First-principles data

r2SCAN+U gives Mn₂WO₆ (Cm) (remark: the magnetic order is undecided) a net moment of 0.89 μB per atom.
DFT (r2SCAN) predicts that the (011̄2) face of beryllium silicon nitride (BeSiN₂) (P3m1) has a surface energy of 1.73 J/m².
DFT (r2SCAN) gives Cs₂CuNbS₄ (Imm2) a density of 3.68 g/cm³, an energy above competing phases of -20 meV/atom and a cohesive energy of 4.24 eV/atom.
PBEsol+DMFT at 600 K with U = 7.1 eV and a fixed double counting, paramagnetic predicts that Ni₂Pd₅Te (C2/m) (u: 7.1, double counting: fixed, bands: pbesol, kelvin: 600) has a paramagnet's gap by DMFT of 0.0 eV, a mass enhancement by DMFT of 2.18, an electronic heat capacity coefficient γ by DMFT, per formula unit of 74.0 mJ/(mol K²), a paramagnet's largest lasting local moment along one axis by DMFT of 0.60 μB and a largest instantaneous local moment along one axis by DMFT of 1.08 μB.